Computed values

1. YAsS2 in Cm, no. 8: GGA-PBEsol lowest optical phonon at the zone centre (negative if imaginary) 59.66 cm⁻¹
2. CO in P213, no. 198: r2SCAN+rVV10 lowest optical phonon at the zone centre (negative if imaginary) 49.38 cm⁻¹
3. CdZnTe2 in Pmm2, +1% biaxial strain in the (001) plane: HSE lowest optical phonon at the zone centre (negative if imaginary) 29.96 cm⁻¹
4. Sc4C3 in I-43d: r²SCAN lowest optical phonon at the zone centre (negative if imaginary) 154.6 cm⁻¹
5. Hf3TiPb2 in Fmm2: GGA-PBEsol lowest optical phonon at the zone centre (negative if imaginary) 10.85 cm⁻¹
6. Ga4TeSeS2 in Cm, +2% biaxial strain in the (100) plane, other dimensions held: rVV10 lowest optical phonon at the zone centre (negative if imaginary) 55.17 cm⁻¹
7. AuInSn in P4/nmm, no. 129: GGA-PBEsol lowest optical phonon at the zone centre (negative if imaginary) 26.06 cm⁻¹
8. TaPt3Zn2 in P4/mmm: HSE lowest optical phonon at the zone centre (negative if imaginary) 57.65 cm⁻¹